First-principles data

Crystal	Space group	System	lab value	Method	Remark	Result
ZrSi2C2Sn	#156	-	-	PET-OMat-S (machine-learned potential)	doubtful: it includes the strain energy of another functional's geometry	heat of formation 0.06 eV per atom
HgSnSTe	#25	-	-	SCAN	-	D(E) averaged from about 0.2 eV below to about 0.2 eV above EF 0.168 states/eV per atom; mean magnitude of the group velocity on the Fermi surface 5.884 10⁵ m/s
NbAlScLiO6	#6	-	-	MACE-MPA-0+D3(BJ) (machine-learned potential)	-	softest optical mode frequency at q = 0 (negative if unstable) 70.09 1/cm
Bi2Br3I3	-	sheet, +4.8% uniaxial strain in its plane, at right angles to a shortest lattice vector, other dimensions held	-	DFT-PBE	doubtful	ionization potential 6.83 eV
Sn2HfSiO8	#35	-	-	DFT-PBEsol	-	longest Si–X distance (X = first-shell neighbor) 1.831 angstrom
lanthanum yttrium tantalum oxide (LaYTa2O8)	#3	-	-	MACE-MPA-0 (machine-learned potential)	-	bulk modulus 128 GPa
SnO2	P3221	at 16 GPa	SnO2 (cassiterite, P42/mnm) at ambient pressure: density 7 g/cm³ (synthetic)	DFT-PBE	-	cell length a 4.801 angstrom; length of lattice vector c 5.183 angstrom; calculated density 7.258 g/cm3; average nearest-neighbour interatomic distance 1.968 angstrom; d_min(O–first shell) 1.968 angstrom; longest O–X distance (X = first-shell neighbor) 2.013 angstrom
BiSbSeTe2	-	sheet	-	WC	doubtful: it includes the strain energy of another functional's geometry	heat of formation -0.19 eV per atom